DFT results

DFT (PBEsol) gives Li2Zn3Te4 (No. 215) an ε(0) of 10.7.
r2SCAN meta-GGA gives tetragonal strontium zirconate (No. 140) an ε(0) of 44.8. Measurements on SrZrO3 (Pnma) find a static permittivity of 38 (ceramic, 293 K).
DFT (PBEsol) predicts that K2AlF5 (P4/mmm) has an ε(0) of 5.9.
DFT (PBEsol) gives Zn4TeSe3 (P-43m) (remark: doubtful) an ε(0) of 10.9.
DFT (PBE) predicts that corundum (alumina) has an ε(0) of 10.8. Experiment gives Al2O3 (R-3c) a static permittivity of 9.4 (alumina substrate ceramic).
DFT (PBE) gives strontium titanate (No. 160) an ε(0) of 122.2. When SrTiO3 (Pm-3m) is measured, the static permittivity is 310 (293 K).
DFT (PBEsol) predicts that ordered Sn0.75Si0.25C (No. 215) has an ε(0) of 13.2.
DFT (PBEsol) gives ordered In0.5Ga0.5S0.75Se0.25 (No. 6) an ε(0) of 19.2.
DFT (PBEsol) predicts that ordered K0.5Na0.5Y2CuS4 (No. 38) (remark: doubtful) has an ε(0) of 17.0.
DFT (PBEsol) predicts that LiInO2 (R-3m) has an ε(0) of 27.4.
DFT (PBE) predicts that ordered VCoSn0.75Si0.25 (No. 215) (remark: doubtful) has an ε(0) of 50.1.
DFT (PBEsol) predicts that ordered Mg0.5Cd0.5SnO3 (No. 146) has an ε(0) of 11.6.
DFT (PBEsol) predicts that LiNO2 (Imm2) has an ε(0) of 11.5.
DFT (PBEsol) predicts that ordered SrHf0.5Zr0.5O3 (No. 87) has an ε(0) of 40.7.
PBE+D3(BJ) gives silicon diselenide (No. 72) an ε(0) of 7.0.
DFT (PBE) gives Ga4ScAlN6 (No. 8) an ε(0) of 11.2.